Simulation summary

Mg2PdZn intermetallic [P4/mmm], +1% strain along [001], no Poisson relaxation
functional: DFT (PBE)
remark: doubtful
mean Fermi velocity: 9.375 10⁵ m/s

ordered Ge0.5Si2.5N4 [Pm]
functional: HSE06@PBE
theoretical band gap: 5.4 eV